Calculated properties

SnPtS<sub>2</sub>Se<sub>2</sub> in C2/m, sheet, 2-layer; PBE+D3(BJ); electron affinity: 4.85 eV
MoSSe in P-3m1, sheet, 1 monolayer; vdW-DF-cx (remark: doubtful); electron affinity: 4.49 eV
ScBiSSeTe, sheet; GGA-PBE (remark: doubtful); electron affinity: 4.87 eV
ordered Al<sub>0.5</sub>Ga<sub>0.5</sub>Te<sub>0.5</sub>Se<sub>0.25</sub>S<sub>0.25</sub>, sheet; GGA-PBEsol (remark: doubtful); electron affinity: 4.13 eV
ordered MgI<sub>1.25</sub>Br<sub>0.75</sub> in Cm, sheet, 2-layer; r2SCAN+D3(BJ); electron affinity: 2.42 eV
stannous fluoride (SnF<sub>2</sub>) in P4<sub>1</sub>2<sub>1</sub>2, (001)-oriented surface, 19.3 Å thick film; GGA-PBE; electron affinity: 2.59 eV
InAl<sub>2</sub>N<sub>3</sub> in Cmc2<sub>1</sub>, (110)-oriented surface, 9.8 Å thick film; PW91; electron affinity: 3.59 eV
hafnia (HfO<sub>2</sub>) in Pca2<sub>1</sub>, (100)-oriented surface, 10.4 Å thick film; GGA-PBEsol; electron affinity: 3.00 eV; vs lab value: HfO2 (phase not stated): electron affinity 2.5 eV
ordered Hf<sub>0.5</sub>Zr<sub>0.5</sub>S<sub>2</sub> in C2/m, sheet, 3-layer; r2SCAN+rVV10; electron affinity: 5.29 eV
CsCNS, (100) film, around 8 Å in thickness; GGA-PBE; electron affinity: 1.42 eV
TlAs, (110) film, around 9 Å in thickness; GGA-PBEsol; electron affinity: 4.45 eV
HfZrSeO<sub>5</sub>, sheet; SCAN (remark: doubtful); electron affinity: 4.21 eV